1. N4Sc4Ti [No. 166], neutral nitrogen vacancy: r2SCAN vacancy-induced change in total magnetic moment 0.00 μ_B
2. HfLaPt [No. 129], neutral lanthanum vacancy: r2SCAN vacancy-induced change in total magnetic moment 0.00 μ_B
3. Rb3S3Sb [No. 198], neutral sulfur vacancy: r2SCAN vacancy-induced change in total magnetic moment 0.00 μ_B
4. Cd2Mg3Te5 [No. 160], neutral cadmium vacancy: r2SCAN+rVV10 vacancy-induced change in total magnetic moment 0.00 μ_B
5. AgInTe4Zn2 [No. 121], neutral tellurium vacancy: r2SCAN+rVV10 vacancy-induced change in total magnetic moment 0.00 μ_B
6. Mo2SeTe3 [No. 187], neutral molybdenum vacancy: r2SCAN+rVV10 vacancy-induced change in total magnetic moment 1.53 μ_B
7. BaGaN [No. 129], neutral nitrogen vacancy: r2SCAN vacancy-induced change in total magnetic moment 0.00 μ_B
8. N2Ti3Zn [No. 194], neutral zinc vacancy: r2SCAN vacancy-induced change in total magnetic moment 0.00 μ_B
9. Ga2GeTe [No. 122], neutral tellurium vacancy: HSEsol vacancy-induced change in total magnetic moment 0.00 μ_B
10. Cu3MnPt4 [No. 139], neutral manganese vacancy: r2SCAN vacancy-induced change in total magnetic moment 4.67 μ_B
11. Nd2Co3Al9 [Cmcm], neutral Co vacancy: r2SCAN (remark: 4f moments left out) vacancy-induced change in total magnetic moment 0.00 μ_B
12. Ni3O8V2 [No. 64], neutral nickel vacancy: r2SCAN+U vacancy-induced change in total magnetic moment -4 μ_B